Computed values

Formula & Space group & Case & Functional & Remark & Result \\
\hline
H at an O vacancy site in amorphous In Al oxide with In and Al in the atomic ratio 2:1 & - & average over sites, Fermi energy at the conduction band bottom, with respect to ½O₂ and ½H₂ & HSE06 (relaxed in HSE06) & a learned potential made the glass; not checked against measurements & E_form, charge state +1 3.17 eV \\
gas-phase oxidative addition Rh(MeCp) + GeH4 → RhH(GeH3)(MeCp) & - & - & ωB97M-V//ωB97X-D3(BJ) & this method missed its lab check on transition metals' reaction enthalpies; a species has a lower, rearranged form; a species has a lower isomer & ΔH_rxn at 298 K -161.9 kJ mol⁻¹; Gibbs free energy of the products relative to the reactants at 100 °C and 1 bar -103.6 kJ mol⁻¹; Gibbs free energy of the products relative to the reactants at 200 °C and 1 bar -87.5 kJ mol⁻¹; Gibbs free energy of the products relative to the reactants at 300 °C and 1 bar -71.5 kJ mol⁻¹; Gibbs free energy of the products relative to the reactants at 400 °C and 1 bar -55.6 kJ mol⁻¹ \\
BAs & F-43m & Sc on B's site at the coherent twin boundary on (111), a rotation twin, charge 0, relative to its site in the bulk & PBEsol on rescaled r2SCAN geometries (VASP) & not checked against measurements; a lower structure may be missing & relative defect energy ΔE at a hexagonal (h) site 1.1 Å from the fault mid-plane towards the anion-polar face 0.095 eV; site energy ΔE in a cubic stacking environment, 1.7 Å from the centre of the planar defect towards the cation-terminated face -0.075 eV \\
Pca2₁ ZrO₂ with 6.25% Eu on cation sites, compensated by vacancies on 1.56% of O sites & - & 0 GPa, one Zr₃₀Eu₂O₆₃ quasirandom supercell, spatially uniform +P to −P switching, tetragonal pathway & r2SCAN+rVV10 & this method missed its lab check; real films switch at far lower fields & theoretical intrinsic coercivity from the steepest slope of the polarization-reversal path, forward 7.1 MV/cm; E_c,int from the path's maximum slope, backward direction 5.1 MV/cm \\
interstitial O atom in the vicinity of the a-HfO₂/a-InGaZnO₄ interface & - & 1.1 Å into the amorphous InGaZnO4 from interface 1, bonded to 1 Hf + 1 O + 1 Zn at charge +2, bonded to 2 In + 1 Zn at charge -2, Fermi level at the VBM of amorphous InGaZnO4, against O2 molecules & HISS & one site in one model; the defect moves or rebonds away from this site; not checked against measurements & E_form(q = 0) 0.74 eV \\
interstitial O atom in the vicinity of the a-ZrO₂/a-Al₂O₃ interface & - & site 0.2 Å deep on the a-Al₂O₃ side of interface 2, coordination 1 Al + 1 O + 2 Zr for q = 0, 2 Al + 1 Zr for q = -2 & HISS & one site in one model; shallow levels aren't counted; the defect moves or rebonds away from this site; its depth differs with its charge & equilibrium trap charge state with E_F at E_v of a-ZrO₂ 0.00 e; defect charge state with the Fermi level at the conduction band edge of amorphous ZrO₂ -2 e \\
interstitial H in amorphous In-W-Zn oxide (In:W:Zn = 3:1:2) & - & charge -1, as a hydroxyl whose O is bonded to Zn at 2.06 Å, In at 2.18 Å, In at 2.34 Å, with the next O 1.74 Å from H & r2SCAN meta-GGA & a learned potential made the glass; this method's wavenumbers just missed their lab check & harmonic O–H bond-stretching wavenumber 3147 cm^-1; bond length d(O-H) 0.993 Å; H Bader charge 0.61 e \\
anatase-phase TiO₂ in which 1 La and 1 Sb replace Ti atoms in a cell of 16 formula units & - & stress-free Pm cell, most stable ordering found, in the frame of the ideal anatase cell with a ≤ b & DFT-LDA & the same calculation in r2SCAN+rVV10 missed its lab check; functionals give different space groups; the cell is polar, so this may be a frozen ferroelectric's response & wavenumber of the soft transverse optical phonon polarised along a 265 cm^-1; soft-mode frequency (E ∥ b) 24 cm^-1; ω_soft (E ∥ c) 368 cm^-1; fractional soft-mode contribution to ε_ion along a 0.30; ratio of the soft-mode dielectric strength to the ionic permittivity along b 0.61; soft-mode fraction of the ionic dielectric constant along c 0.19 \\
vapor-phase conversion of VCl₄ to V(N(CH₃)₂)Cl₃ by protonolysis with HN(CH₃)₂ (byproduct HCl) & - & - & ωB97M-V//ωB97X-D3(BJ) & this method missed its lab check on transition metals' reaction enthalpies & ΔH_rxn at 298 K -18.5 kJ mol⁻¹; Gibbs free energy of the products relative to the reactants at 100 °C and 1 bar -17.0 kJ mol⁻¹; Gibbs free energy of the products relative to the reactants at 200 °C and 1 bar -16.5 kJ mol⁻¹; Gibbs free energy of the products relative to the reactants at 300 °C and 1 bar -16.1 kJ mol⁻¹; Gibbs free energy of the products relative to the reactants at 400 °C and 1 bar -15.9 kJ mol⁻¹ \\
amorphous SiO₂ with 4.1 OH groups/nm² & - & Al atom (in AlBr; bonded to Br, and to 3 O of the surface) of the adsorbed product of the step O-H* + O-AlBr2* → (O)2AlBr* + HBr (earlier: AlBr3 monomer binds at O-H and loses Br as HBr), adsorbed at a surface density of 0.69 × 10¹⁴ per cm² & r2SCAN ΔSCF on r2SCAN+rVV10 geometries & not checked against measurements; one small patch, and a learned potential made the glass; the surface is metastable, as it has a lower form; the product may have lower forms & E_B(Al 2p3/2) − E_B(Al 2p3/2 of Al bonded to 3 Br in gas-phase AlBr₃) -1.37 eV; initial-state contribution to the Al 2p3/2 core-level shift relative to Al bonded to 3 Br in gas-phase AlBr₃ -1.20 eV; final-state effect on the Al 2p3/2 core-electron binding energy shift from Al bonded to 3 Br in gaseous AlBr₃ -0.17 eV \\
amorphous Ga-Zn oxide (Ga:Zn = 5:1) & - & O atom (bonded to 2 Ga and 1 Zn; 3.93 Å from the defect) at interstitial H (charge -1; as a hydroxyl; nearest metals Ga at 2.5 Å, Ga at 2.8 Å, Ga at 2.8 Å, Ga at 2.8 Å and Zn at 3.2 Å) & r2SCAN meta-GGA & not checked against measurements; a learned potential made the glass; metals trap two of the electrons; without the cell's charged background, about 0.2 eV higher per unit of positive charge; with the core hole its sign may differ & initial-state O 1s core-level binding energy shift relative to the O average in the defect-free film 0.13 eV; initial-state O 1s core-level binding energy shift relative to the same atom in the defect-free structure 0.19 eV \\
cubic trinickel silicide & Pm3̄m & vacancy-mediated lithium diffusion, on the Ni sublattice, in a pair with one Ni vacancy & RPBE on r2SCAN geometries & not checked against measurements; an upper bound; activation energies built on it missed their lab check & E_m (3D) 0.85 eV; highest transition-state energy among the impurity hops, referenced to the ground-state impurity–vacancy complex 0.41 eV \\
the aqueous conversion of [La(C2H5O7P2)(H2O)5] (distorted dodecahedral, singlet, ligand bound by 3 phosphoryl O, protonated at alcohol O and phosphoryl O) to [La(C2H5O7P2)(H2O)6] (dodecahedral, singlet, ligand bound by 2 phosphoryl O, protonated at alcohol O and phosphoryl O) & - & balanced by liquid water; ligand, in any protonation state: 1-hydroxyethane-1,1-diphosphonate & LC-ωPBE-D3(BJ)/SMD//B3LYP-D4 with no outer waters & not checked against measurements & standard-state Gibbs free energy change (25 °C) 14.5 kJ mol⁻¹ \\
cubic Al1 Sc1 & Pm3̄m & Ir(Al) center, chemical potentials bounded by the elemental phases or spontaneous vacancy formation, competing compounds not considered & PBEsol on r2SCAN geometries & not checked against measurements & solution energy of Ir under Sc-rich conditions, relative to bulk Ir -2.01 eV; solution energy of Ir under Al-rich conditions, relative to bulk Ir -1.07 eV \\
bilayer GaS (parallel, AbbA BccB → AbbA CaaC sliding) & - & anion sites in capitals, lowest plane first, at a biaxial strain of -4% & r2SCAN+rVV10 & not checked against measurements; the shear stress is rough & max. interlayer shear stress 263 MPa \\
Al(N(CH3)2)2(Me-amd) adsorbed on Al-terminated Ni2Al3(10-11) & - & Me-amd: N,N'-dimethylacetamidinate & RPBE//rev-vdW-DF2 & the same calculation in rev-vdW-DF2 missed its lab check & adsorption energy (negative values indicate binding) -0.77 eV; E_form using solid Al and CH₄, NH₃ and H₂ gases as references 7.96 eV \\
amorphous oxide with a metal composition of In:Ga:Zn = 4:1:1 & - & O atom (bonded to 3 In and 1 Zn at 2.00 to 2.18 Å), defect-free, melt-quenched sample 5 & HSE06 on r2SCAN geometries & such values missed their lab check; a learned potential made the glass & ¹⁷O quadrupole coupling constant (C_Q) 1.73 MHz \\
SiHCl₃(ads) → SiCl₃(ads) + H(ads) on Si-terminated IrSi(011), axes b < a < c, at an Ir precoverage of 19.1 nm⁻² & - & simulation cell of 1.57 nm² in the surface plane & RPBE//rev-vdW-DF2 & the surface itself rearranges; it may split as it lands; further bonds break past the saddle; the reactant is unbound in this method, so this means little & activation energy (E_a) relative to the adsorbed reactant state 0.30 eV \\
gaseous SeI2 & - & name: selenium diiodide & binary-encounter-Bethe (BEB) theory on G0W0 levels//ωB97X-D3(BJ) & not checked against measurements & k_iz (Maxwellian, T_e = 2 eV) 9.9e-16 m³/s; k_iz (Maxwellian, T_e = 3 eV) 6.6e-15 m³/s; k_iz (Maxwellian, T_e = 5 eV) 3.5e-14 m³/s; k_iz (Maxwellian, T_e = 10 eV) 1.5e-13 m³/s \\
cubic silicon carbide & F4̄3m & constant hydrostatic P = 4 GPa, tension ∥ [100], other σ_ij relaxed, σ and ε referenced to the state under P alone & r2SCAN meta-GGA & - & H(ε = 30%) − H(ε = 0) in tension 1014.5 meV/atom; H(ε = 32.5%) − H(ε = 0) in tension 1171.2 meV/atom; H(ε = 35%) − H(ε = 0) in tension 1330.9 meV/atom; H(ε = 37.5%) − H(ε = 0) in tension 1489.8 meV/atom; H(ε = 40%) − H(ε = 0) in tension 1644.1 meV/atom \\
Si₂N₂O on (001)-oriented Si & - & N vacancy (charge +1; 4.6 Å into the amorphous Si2N2O from the interface; nearest its centre are N at 1.5 Å, Si at 1.7 Å and Si at 1.9 Å) in a stack & PBEsol on HSE06 geometries & atoms' shifts narrowly missed their lab check; one small model of the interface & initial-state contribution to the defect-induced Si 2p binding-energy shift of an atom 3.2 Å from the defect's center 0.53 eV; initial-state contribution to the defect-induced N 1s binding-energy shift of an atom 3.3 Å from the defect's center 0.31 eV; defect-induced ΔE_B(N 1s) (initial state, one atom 3.4 Å from the defect center, lower of 2 distinct values there) -0.15 eV; change in N 1s binding energy on introducing the defect (initial-state model, single atom, higher in value of 2 kinds of site 3.4 Å from the defect centre) 0.60 eV; initial-state contribution to the defect-induced Si 2p binding-energy shift of an atom 3.4 Å from the defect's center 0.44 eV \\
amorphous InGaZnO₄ cooled from the melt at 270 K/ps & - & O atom (of a hydroxyl; neighbours Ga at 1.85 Å (which has 4 O), Ga at 1.99 Å (5 O); H at 0.982 Å; 0.98 Å from the defect) at interstitial H (charge +1; as a hydroxyl; nearest metals Ga at 2.3 Å, Zn at 2.5 Å, Zn at 2.6 Å, Ga at 2.6 Å and Zn at 2.8 Å), broadening = 1 eV, energy calibrated to expt. ZnO peak & r2SCAN with half a core hole & such values missed their lab check; a learned potential made the glass; includes a lasting rearrangement of the glass & O K-edge onset energy (σ = 0.25 Mb) 534.07 eV; E_centroid (O K-edge XAS, 528–548 eV) 540.70 eV; O K-edge XAS peak position (1st of 4 peaks) 536.3 eV; O K-edge photoabsorption peak location (no. 2 of 4) 540.8 eV; energy of the 3rd of 4 absorption maxima at the oxygen K edge 544.3 eV; O K-edge XANES peak energy (peak 4 of 4) 545.7 eV \\
Na atom dissolved interstitially in amorphous HfO₂ & - & +1 charge state, Fermi level at the middle of the gap, averaged over supercells using the most stable site in each & DD-PBE0 on r2SCAN geometries & not checked against measurements; a learned potential made the glass; the glass settled further in some cells & solution energy relative to a free Na atom -2.58 eV \\
P* on Ru(101̄0) & - & P areal density 1.4 nm⁻², minimum-energy site & rev-vdW-DF2 & - & P height above the topmost atoms of the clean surface 1.24 Å; closest phosphorus–ruthenium contact distance 2.37 Å; net Bader charge of P -0.17 e \\
interstitial O near the interface of amorphous HfO2 on amorphous SiO2 & - & 5.3 Å into the amorphous HfO2 from interface 1, bonded to 2 O at charge +2, bonded to 3 Hf at charge -2 & HSE06 hybrid DFT & one site in one model; a metastable level; the defect moves or rebonds away from this site; this method missed its lab check & (-1/-2) charge transition level above the VBM of amorphous HfO₂ 1.27 eV; conduction band minimum of amorphous HfO₂ minus the (-1/-2) charge transition level 4.29 eV; (-1/-2) charge transition level above the VBM of amorphous SiO₂ 2.01 eV; conduction band minimum of amorphous SiO₂ minus the (-1/-2) charge transition level 5.46 eV \\
MgZnO₂ (Pmc2₁) with 6.25% Mo substitution for Mg (1.3×10²¹ cm⁻³) & - & ordered alloy, periodic array of neutral dopants, at the undoped r2SCAN lattice, site symmetry 1, no spin-orbit coupling & HSE06 on r2SCAN geometries & not checked against measurements; another form is close in energy, and other methods may prefer it; unreliable, as the coarse k-mesh may polarize the carriers falsely & spin splitting at the top of the valence band (E_minority − E_majority) 0.024 eV; E_c(minority spin) − E_c(majority spin) -0.003 eV \\
Sc at the symmetric Σ7 [1̄11] tilt grain boundary on the (321) plane in bcc Mo & - & Mo substitutional site, 2.3 Å off the boundary plane, 1 solute/0.93 nm² & r2SCAN meta-GGA & this method missed its lab check & segregation energy from substitutional solution in bulk molybdenum (negative when the solute is bound) -0.29 eV \\
gas-phase reaction e + NbI₅ → NbI₄ + I⁺ + 2e & - & - & CCSD(T)//ωB97X-D3(BJ) & not checked against measurements; includes a large, rough spin-orbit shift & thermochemical threshold E_th(0 K) 11.54 eV \\
amorphous oxide with a metal composition of In:Ga:Zn = 1:1:2 & - & O atom (neighbours Ga at 1.82 Å (which has 4 O), Zn at 1.93 Å (5 O), In at 2.21 Å (6 O)), pristine, quenched model 6, 1 eV broadening, energies calibrated against the measured ZnO peak & r2SCAN with half a core hole & such values missed their lab check; a learned potential made the glass & O K-edge onset energy (σ = 0.25 Mb) 531.98 eV; E_centroid (O K-edge XAS, 528–548 eV) 538.54 eV; O K-edge XAS peak position (1st of 2 peaks) 534.5 eV; O K-edge photoabsorption peak location (no. 2 of 2) 536.4 eV \\
interstitial O near SiO₂-covered polar faces of Al₀.₂₅Ga₀.₇₅N & - & 0.4 Å into the amorphous SiO2 from interface 2, the N face, (000-1), of Al0.25Ga0.75N against SiO2, bonded to 1 N + 1 Si at charge +1, bonded to 1 Al + 1 Ga + 1 Si at charge -2 & r2SCAN meta-GGA & one site in one model; not converged with the cell's size; the same calculation in HSE06 missed its lab check & effective U for charge state -1 -0.57 eV \\
amorphous oxide with a metal composition of In:Ga:Zn = 2:1:1 & - & In atom (bonded to 5 O; to 6 O without the defect; 3.80 Å from the defect) at interstitial H (charge -1; as a hydroxyl; nearest metals In at 2.4 Å, Ga at 2.5 Å, In at 2.8 Å, In at 2.8 Å and In at 3.2 Å) & r2SCAN meta-GGA & not checked against measurements; a learned potential made the glass; it may ionize in a larger cell; metals trap two of the electrons, and in HSE06 such forms are almost never as stable as charge +1; includes a lasting rearrangement of the glass; without the cell's charged background, about 0.2 eV higher per unit of positive charge; with the core hole its sign may differ & initial-state In 1s core-level binding energy shift relative to the In average in the defect-free film 0.10 eV; initial-state In 1s core-level binding energy shift relative to the same atom in the defect-free structure -0.14 eV \\
amorphous Al₂O₃ with 7.2 OH groups/nm² & - & F atom (bonded to C; one of 6 alike) of intact adsorbed hexafluoroacetylacetone (enol), adsorbed at a surface density of 0.90 × 10¹⁴ per cm² & HSE06 ΔSCF on r2SCAN+rVV10 geometries & not checked against measurements; one small patch, and a learned potential made the glass; the surface is metastable, as it has a lower form & ΔE_B(F 1s) vs. F bonded to C in gas-phase Hhfac, mean of 6 alike atoms -0.78 eV \\